Simulation summary

With r2SCAN+D3(BJ), we obtain for phenanthrene (C14H10) a longest distance from C to its first shell of neighbours of 1.449 Å.
With r2SCAN+D3(BJ), we obtain for Nb3TeSe5 (space group Cm, no. 8) a mean distance from the Nb site to its first shell of neighbours of 2.629 Å.
Calculations on HgZnSn2Sb4 (space group C2) with DFT-r2SCAN yield a lattice constant a of 9.093 Å, a lattice constant b of 12.86 Å, a lattice constant c of 6.430 Å, a density of 6.185 g/cm³ and a mean distance to the nearest neighbour of 2.723 Å.
With DFT-PBEsol, we obtain for MnFe2Ni5 (space group Cmmm) a net magnetic moment of 1.4 μB per atom.